Simulation summary

compound & symmetry & case & method & remark & distance between the Cu-Cu neighbours that the load stretches most (at 35% tensile strain) [Å] & distance between the Cu-Cu neighbours that the load stretches most (at 37.5% tensile strain) [Å] & distance between the Cu-Cu neighbours that the load stretches most (at 40% tensile strain) [Å] & distance between the Cu-Cu neighbours that the load stretches most (at 42.5% tensile strain) [Å] & distance between the Cu-Cu neighbours that the load stretches most (at 45% tensile strain) [Å] \\
\hline
Cu (copper) & Fm-3m & under [100] uniaxial tensile stress & r²SCAN & past the first instability in r2SCAN & 2.937 & 2.972 & 3.008 & 3.044 & 3.081 \\